rhombohedral WCoF6 (R-3, #148), element: W | r2SCAN+U+V | average U value from linear response theory with r²SCAN 2.38 eV | mean linear-response V (metal–ligand, r2SCAN) 0.32 eV
monoclinic VFe2NaS4 (Cm, #8), element: Fe | r2SCAN+U+V | average U value from linear response theory with r²SCAN 5.61 eV | mean linear-response V (metal–ligand, r2SCAN) 0.37 eV
orthorhombic Tc2CaBaO6 (Pmc21, #26), element: Tc | r2SCAN+U+V | average U value from linear response theory with r²SCAN 4.70 eV | mean linear-response V (metal–ligand, r2SCAN) 1.38 eV
monoclinic FeCO3 (C2/c, #15) | r2SCAN+U+V | average U value from linear response theory with r²SCAN 6.52 eV | mean linear-response V (metal–ligand, r2SCAN) 0.80 eV
kieserite-type FeSO4·H2O, element: Fe | r2SCAN+U+V | average U value from linear response theory with r²SCAN 7.02 eV | mean linear-response V (metal–ligand, r2SCAN) 1.07 eV
trigonal Mn4NBr5 (P-3m1, #164), element: Mn | r2SCAN+U+V | average U value from linear response theory with r²SCAN 4.23 eV | mean linear-response V (metal–ligand, r2SCAN) 0.31 eV
orthorhombic Mn3Ba2As4 (Amm2, #38), element: Mn | r2SCAN+U+V | average U value from linear response theory with r²SCAN 5.13 eV | mean linear-response V (metal–ligand, r2SCAN) 0.12 eV
orthorhombic CrCo2Cl6 (Pnnm, #58), element: Cr | r2SCAN+U+V | average U value from linear response theory with r²SCAN 5.72 eV | mean linear-response V (metal–ligand, r2SCAN) 0.38 eV